DFT results

The removal of one surface atom as Ag(g) on bare Ag(111) following hydrogen adsorption, 6.9 × 10¹⁴ cm⁻² H added (surface area of 0.86 nm² per cell) was studied in r²SCAN+rVV10 (remark: not checked against measurements; an upper bound), where its lowest removal energy found among the sites, with any ligands supplied by the surface equals 3.96 eV.

The removal of one surface atom as Rh(g) on bare Rh(111) following nitrogen adsorption, 5.4 × 10¹⁴ cm⁻² N added (surface area of 0.75 nm² per cell) was studied in rev-vdW-DF2//r²SCAN+rVV10 (remark: not checked against measurements; an upper bound; r2SCAN+rVV10's magnetism here may be an artefact), where its lowest removal energy found among the sites, with any ligands supplied by the surface equals 7.07 eV.

Within r²SCAN+rVV10, the removal of one surface atom as NiO(g) on NiAl (110) surface, bare before adsorption, with 8.7 × 10¹⁴ O atoms/cm² adsorbed (surface area of 0.92 nm² per cell) (remark: not checked against measurements; a rebuilt layer, which a real surface needn't reach; an upper bound) is found to have a lowest removal energy found among the sites, with any ligands supplied by the surface of 9.24 eV.

Within RPBE//r²SCAN+rVV10, the removal of one surface atom as GaCl(g) on initially bare GaAs(110), after adsorbing 0.7 HCl per nm² (1.35 nm² cell) (remark: not checked against measurements; an upper bound) is found to have a lowest removal energy found among the sites, with any ligands supplied by the surface of 1.46 eV.

The removal of one surface atom as AuF(g) on bare Au(100) following fluorine adsorption, 5.9 × 10¹⁴ cm⁻² F added (surface area of 1.34 nm² per cell) was studied in RPBE//r²SCAN+rVV10 (remark: not checked against measurements; an upper bound), where its lowest removal energy found among the sites, with any ligands supplied by the surface equals 1.94 eV.

The removal of one surface atom as LaCl3(g) on initially bare hexagonal La2O3(0001) surface with 2 Cl in place of each of 7.5 O per nm² (surface area of 1.20 nm² per cell) was studied in HSE06//r²SCAN+rVV10 (remark: not checked against measurements; a rebuilt layer, which a real surface needn't reach; an upper bound), where its lowest removal energy found among the sites, with any ligands supplied by the surface equals 4.21 eV.

The removal of one surface atom as H2O(g) on initially pristine α-MoO3(010) with HF adsorbed at 7.0 nm⁻² (surface area of 1.29 nm² per cell) was studied in RPBE//r²SCAN+rVV10 (remark: not checked against measurements; a rebuilt layer, which a real surface needn't reach; an upper bound; the slab may be too thin), where its lowest removal energy found among the sites, with any ligands supplied by the surface equals 0.63 eV.

Within r²SCAN+rVV10, the removal of one surface atom as H2O(g) on initially bare rutile GeO2(110), after adsorbing 1.9 HBr per nm² (1.07 nm² cell) (remark: not checked against measurements; an upper bound; sensitive to the slab's thickness) is found to have a lowest removal energy found among the sites, with any ligands supplied by the surface of 4.41 eV.

Within RPBE//r²SCAN+rVV10, the removal of one surface atom as Ru(g) on RuAl (110) surface, bare before adsorption, with 12.0 × 10¹⁴ Cl atoms/cm² adsorbed (surface area of 1.00 nm² per cell) (remark: not checked against measurements; a rebuilt layer, which a real surface needn't reach; an upper bound; r2SCAN+rVV10's magnetism here may be an artefact) is found to have a lowest removal energy found among the sites, with any ligands supplied by the surface of 6.85 eV.

Within RPBE//r²SCAN+rVV10, the removal of one surface atom as Pd(g) on initially bare Pd(111), after adsorbing 30.5 F per nm² (0.79 nm² cell) (remark: not checked against measurements; a rebuilt layer, which a real surface needn't reach; an upper bound; its electronic state is in doubt) is found to have a lowest removal energy found among the sites, with any ligands supplied by the surface of 2.66 eV.

The removal of one surface atom as GeCl(g) on Ge(100) 2×1 with both atoms of every dimer bearing one H, and Cl in place of 1.6 H per nm² (surface area of 1.28 nm² per cell) was studied in HSE06//r²SCAN+rVV10 (remark: not checked against measurements; an upper bound), where its lowest removal energy found among the sites, with any ligands supplied by the surface equals 4.89 eV.

Within r²SCAN+rVV10, the removal of one surface atom as ZrF4(g) on rearranged form of bare monoclinic ZrO2(001), after replacing 2.8 O per nm² by 2 F each (1.07 nm² cell) (remark: not checked against measurements; an upper bound) is found to have a lowest removal energy found among the sites, with any ligands supplied by the surface of 6.55 eV.